Computed values

* Ti3NiIr2Al3 (P-62m): DFT-r2SCAN ε′(633 nm) 1.7, imaginary relative permittivity (2nk) at 633 nm 27
* Zr3Ru (No. 123): DFT-r2SCAN ε′(633 nm) 3.3, imaginary relative permittivity (2nk) at 633 nm 24
* WNi2RhPt (No. 11): DFT-r2SCAN ε′(633 nm) 4.3, imaginary relative permittivity (2nk) at 633 nm 37
* TiRhAs (No. 189): DFT-r2SCAN ε′(633 nm) 7.8, imaginary relative permittivity (2nk) at 633 nm 19
* Sr3Zn4 (No. 71): DFT-r2SCAN ε′(633 nm) -11, imaginary relative permittivity (2nk) at 633 nm 8.1
* RbMnRuAs2 (I-4m2): DFT-r2SCAN ε′(633 nm) 1.6, imaginary relative permittivity (2nk) at 633 nm 10
* LaZrSn (I4/mmm): DFT-r2SCAN ε′(633 nm) 1.9, imaginary relative permittivity (2nk) at 633 nm 16
* La5RhAu2 (No. 55): DFT-r2SCAN ε′(633 nm) -7.4, imaginary relative permittivity (2nk) at 633 nm 15
* CaRuGa4 (No. 51): DFT-r2SCAN ε′(633 nm) 5.9, imaginary relative permittivity (2nk) at 633 nm 20
* PdPt3Ga2 (No. 26): DFT-r2SCAN ε′(633 nm) -6.7, imaginary relative permittivity (2nk) at 633 nm 23
* La2PdPtZn4 (No. 38): DFT-r2SCAN ε′(633 nm) -0.93, imaginary relative permittivity (2nk) at 633 nm 23
* Mg5PdIn4 (No. 123): DFT-r2SCAN ε′(633 nm) -25, imaginary relative permittivity (2nk) at 633 nm 17
* YbCN3H3 (No. 176): DFT-r2SCAN ε′(633 nm) 2.5, imaginary relative permittivity (2nk) at 633 nm 3.6
* ZrCo3B2 (No. 166): DFT-r2SCAN ε′(633 nm) -2.3, imaginary relative permittivity (2nk) at 633 nm 27
* YPd3Al2 (No. 191): DFT-r2SCAN ε′(633 nm) -6.3, imaginary relative permittivity (2nk) at 633 nm 11
* CaPt2Al3 (No. 191): DFT-r2SCAN ε′(633 nm) -14, imaginary relative permittivity (2nk) at 633 nm 9.8
* Zr6CN3 (R3): DFT-r2SCAN ε′(633 nm) 2.0, imaginary relative permittivity (2nk) at 633 nm 12
* Ca5MgAu6 (No. 71): DFT-r2SCAN ε′(633 nm) -7.1, imaginary relative permittivity (2nk) at 633 nm 6.6
* ordered Ba0.25Ca0.75Zn (No. 123): DFT-r2SCAN ε′(633 nm) -5.8, imaginary relative permittivity (2nk) at 633 nm 13
* HfZr2InB (No. 123): DFT-r2SCAN ε′(633 nm) 16, imaginary relative permittivity (2nk) at 633 nm 18
* Sc2Ru5GeSi2 (P4/mbm): DFT-r2SCAN ε′(633 nm) 12, imaginary relative permittivity (2nk) at 633 nm 15
* Ba2Ag3In (Cm): DFT-r2SCAN ε′(633 nm) -6.8, imaginary relative permittivity (2nk) at 633 nm 15
* Zn2InGa6 (C2/m): DFT-r2SCAN ε′(633 nm) -43, imaginary relative permittivity (2nk) at 633 nm 31
* Lu6FeSb2 (No. 189): DFT-r2SCAN ε′(633 nm) 2.7, imaginary relative permittivity (2nk) at 633 nm 13
* Ti4AgN2 (Cmcm): DFT-r2SCAN ε′(633 nm) -0.34, imaginary relative permittivity (2nk) at 633 nm 19
* LaPd9Cu3 (No. 12): DFT-r2SCAN ε′(633 nm) -2.2, imaginary relative permittivity (2nk) at 633 nm 21
* LaPd2AsP (No. 129): DFT-r2SCAN ε′(633 nm) 2.6, imaginary relative permittivity (2nk) at 633 nm 11
* Ti2V2Pd (No. 139): DFT-r2SCAN ε′(633 nm) -6.5, imaginary relative permittivity (2nk) at 633 nm 26
* Re7B3 (No. 186): DFT-r2SCAN ε′(633 nm) 1.4, imaginary relative permittivity (2nk) at 633 nm 31
* LaPt6B2 (No. 191): DFT-r2SCAN ε′(633 nm) 7.0, imaginary relative permittivity (2nk) at 633 nm 16
* Y2Pd4InAl (No. 164): DFT-r2SCAN ε′(633 nm) -6.7, imaginary relative permittivity (2nk) at 633 nm 8.6
* Ti2AlC (No. 160): DFT-r2SCAN ε′(633 nm) 5.6, imaginary relative permittivity (2nk) at 633 nm 16